Calculated properties

LiLaW2S8 (I-4) / DFT (PBEsol) / mean electron effective mass 0.98 m_e
orthorhombic Pb3HfZr2O9 (Cmmm, #65) / DFT (PBEsol) (remark: doubtful) / hole mass (harmonic mean over directions) 0.500 m_e
γ-LiV2O5 / TPSS / net magnetic moment 0.12 μB/atom
orthorhombic Mg2CdZn2Se5 (Imm2, #44) / MACE-MPA-0 (machine-learned potential) (remark: without LO-TO splitting) / highest zone-center phonon frequency 300 cm-1